* SnMgO3 (R3m, #160), on the lattice of MgGeO3: rev-vdW-DF2 mean nearest-neighbor separation 1.969 Å, average nearest-neighbor distance at the 6-coordinate Sn site 2.086 Å
* Cr2SbTe (P-6m2, #187), +2.4% biaxial strain in the (0001) plane, other dimensions held: r²SCAN mean nearest-neighbor separation 2.851 Å, shortest center-to-vertex distance in the Te coordination polyhedron 2.892 Å, largest Te–ligand distance in the first coordination shell 2.892 Å
* Sc3InAl3N7 (I4mm), +4.5% shear strain between [110] and [001]: PBEsol mean nearest-neighbor separation 2.045 Å, shortest center-to-vertex distance in the In coordination polyhedron 2.191 Å, largest In–ligand distance in the first coordination shell 2.400 Å
* Mo2WN3 (C2/m, #12), +6.75% shear strain between [001] and [010]: PBE mean nearest-neighbor separation 2.131 Å, shortest center-to-vertex distance in the W coordination polyhedron 2.126 Å, largest W–ligand distance in the first coordination shell 2.232 Å
* Sn5MgO6 (P4mm, #99), +2.4% biaxial strain in the (001) plane, other dimensions held: PBE+D3(BJ) mean nearest-neighbor separation 2.205 Å, shortest center-to-vertex distance in the Sn coordination polyhedron 2.254 Å, largest Sn–ligand distance in the first coordination shell 2.289 Å
* TiTaSi4 (F222), +2% biaxial strain in the (010) plane, other dimensions held: r²SCAN mean nearest-neighbor separation 2.577 Å, shortest center-to-vertex distance in the Si coordination polyhedron 2.546 Å, largest Si–ligand distance in the first coordination shell 3.289 Å
* VHf6SiC4 (P-6m2, #187), on the lattice of Ti6VSiC4: r²SCAN mean nearest-neighbor separation 2.249 Å, Hf-site bond distance averaged over the first neighbor shell 2.184 Å
* beta-Ga2O3, +3% biaxial strain in the (100) plane, other dimensions held: PBEsol mean nearest-neighbor separation 1.896 Å, shortest center-to-vertex distance in the Ga coordination polyhedron 1.868 Å, largest Ga–ligand distance in the first coordination shell 2.156 Å